First-principles data

* NaCaNi$_2$F$_7$ (No. 74): r²SCAN magnetic moment per atom 0.00 μ_B/atom
* Pb$_2$SnSe$_3$ (No. 164): GGA-PBEsol (remark: doubtful) single-crystal elastic constant C44 49.64 GPa, Poisson's ratio ν$_H$ in the Hill approximation 0.260, longitudinal wave velocity of the polycrystalline aggregate 3.534 km s⁻¹, aggregate shear-wave velocity V$_S$ 2.012 km s⁻¹, elastic-constant Debye temperature T$_D$ 220.1 K
* ScNbS$_4$ (No. 82): GGA-PBEsol calculated E$_{gap}$ 1.68 eV
* YInAlP$_3$ (No. 107): GGA-PBEsol V/N 19.7 Å^3/atom
* MoTe2, sheet, +2% biaxial strain in its plane: HSE06 calculated E$_{gap}$ 1.60 eV
* Ga6N5P (Cm): LDA (remark: doubtful: it includes the strain energy of another functional's geometry) formation energy -0.72 eV atom⁻¹
* Ru$_2$Rh (No. 15): LAK density of electronic states g(E) within roughly 0.2 eV on either side of the Fermi level 0.853 states/eV per atom
* S (elemental sulfur) (No. 221): r²SCAN density of electronic states g(E) within roughly 0.2 eV on either side of the Fermi level 0.436 states/eV per atom, mean Fermi velocity ⟨v$_F$⟩ 15.38 10⁵ m/s